Computed values

| Formula | System | Method | Remark | Result |
|---|---|---|---|---|
| hexagonal gallium nitride | tungsten interstitial | r²SCAN with HSE06 band edges | a lower state may be missing; an unsure finite-size correction; a charge may not be stable | E_ZPL (electron capture, initial charge +3) 1.80 eV; relaxation energy E_rel (electron capture, initial charge +3) 1.13 eV; full width at half maximum of the emission band at 300 K for electron capture at charge +3 0.62 eV |
| reaction SiC* → C* + Si* on Co/Si-terminated CoSi(100) | - | rev-vdW-DF2 | not checked against measurements; the surface itself rearranges | energy of reaction with all species adsorbed separately 0.63 eV |